Simulation summary

crystal & functional & remark & reaction energy with each species adsorbed separately [eV] \\
\hline
elementary step COH* → CO* + H* over the silicon-terminated (021) facet of C49-phase TiSi2 (axis convention a < c < b) & rev-vdW-DF2 & not checked against measurements & -0.68 \\